DFT results

At the a hydrogen-like model (on r2SCAN's band mass) level, As on Se's site in La4O4TeSe (P-3m1) (remark: a hydrogen-like estimate) shows a dopant acceptor level above the VBM of 0.04 eV and an ionisation energy of the defect's deepest level with respect to the closer band edge of 0.04 eV.
According to r2SCAN, against HSE06's band edges, substitutional C on the N site (C_N) in GaMgGeN3 (P3m1, trigonal) has a dopant acceptor level above the VBM of 0.52 eV and an ionisation energy of the defect's deepest level with respect to the closer band edge of 0.52 eV.
According to r2SCAN+rVV10, against HSE06's band edges, Na on Cd's site in Cd4ZnBe3S8 (C2) has a dopant acceptor level above the VBM of 0.41 eV and an ionisation energy of the defect's deepest level with respect to the closer band edge of 0.41 eV.
According to r2SCAN+rVV10, against HSE06's band edges, substitutional Li on the Mg site (Li_Mg) in MgPdO3 (magnesium palladium oxide) (R-3, rhombohedral) has a dopant acceptor level above the VBM of 0.54 eV and an ionisation energy of the defect's deepest level with respect to the closer band edge of 0.54 eV.
At the r2SCAN+rVV10, against HSE06's band edges level, substitutional Ge on the As site (Ge_As) in Al5LiAs4S2 (Pmc21, orthorhombic) shows a dopant acceptor level above the VBM of 0.40 eV and an ionisation energy of the defect's deepest level with respect to the closer band edge of 0.40 eV.
According to r2SCAN+rVV10, against HSE06's band edges, substitutional C on the N site (C_N) in CuSi2N3 (Cmc21, orthorhombic) has a dopant acceptor level above the VBM of 1.66 eV and an ionisation energy of the defect's deepest level with respect to the closer band edge of 1.66 eV.
According to r2SCAN+rVV10, against HSE06's band edges, N on O's site in HfSnO3 (R-3) has a dopant acceptor level above the VBM of 0.61 eV and an ionisation energy of the defect's deepest level with respect to the closer band edge of 0.61 eV.
At the r2SCAN, against HSE06's band edges level, substitutional Li on the Be site (Li_Be) in BeSe (beryllium selenide) (R3m, rhombohedral) shows a dopant acceptor level above the VBM of 0.52 eV and an ionisation energy of the defect's deepest level with respect to the closer band edge of 0.52 eV.
At the r2SCAN, against HSE06's band edges level, substitutional Zn on the Ga site (Zn_Ga) in Tl3Ga3TeO14As2 (P321, trigonal) shows a dopant acceptor level above the VBM of 1.12 eV and an ionisation energy of the defect's deepest level with respect to the closer band edge of 1.12 eV.
According to r2SCAN+rVV10, against HSE06's band edges, substitutional Ca on the Nd site (Ca_Nd) in BaNd2PdO5 (barium neodymium palladium oxide) (P4/mbm, tetragonal) (remark: 4f levels left out) has a dopant acceptor level above the VBM of 0.69 eV and an ionisation energy of the defect's deepest level with respect to the closer band edge of 0.69 eV.